DFT results

polar orthorhombic hafnia [Pca2_1, no. 29], Si-Ta pair (Si_Hf–Ta_Hf), charge +1, C1 symmetry, local vibrational mode: the 3rd highest of 3 by r2SCAN (remark: its lab check passed, but had no case like this; the structure may be metastable in r2SCAN; may lie within the host's longitudinal optical band) → ²⁸Si→³⁰Si isotope shift of the harmonic frequency for the defect's Si atom -8.2 1/cm
diamond cubic Si [Fd-3m], Zn on Si's site next to interstitial Cr, charge +1, spin 3/2, about C3v symmetry, nucleus: Si with 3 Si at 2.36 Å, 1 Zn at 2.55 Å and 1 Cr at 2.61 Å, 2.61 Å from the atom with the most spin, mean of 3 alike by r²SCAN on HSE06 geometries (remark: may be spin-contaminated) → atomic spin population (Voronoi partitioning) -0.064 electrons
reaction [Ag(C2H8N2)(H2O)2]⁺ ⇌ [Ag(C2H8N2)(OH)] + H2O + H⁺ in aqueous solution, ligand, in any protonation state: ethylenediamine by LC-ωPBE-D3(BJ)/SMD//B3LYP-D4 with no outer waters and a literature proton hydration energy (remark: the same calculation in ωB97M-V/SMD missed its lab check; the method's mean absolute error on like measurements is 4.1 log units) → acid dissociation constant (pKa) at 25 °C 13.7
amorphous In-Zn oxide (In:Zn = 5:1), mean spectrum of 8 random O atoms, defect-free, quenched sample 6, 1 eV broadening, energy scale calibrated to ZnO's measured peak by r²SCAN with half a core hole (remark: not checked against measurements; a learned potential made the glass) → cross section at the 1st of 2 maxima in the O K-edge NEXAFS spectrum 1.12 Mb, σ_abs at O K-edge peak 2 of 2 0.87 Mb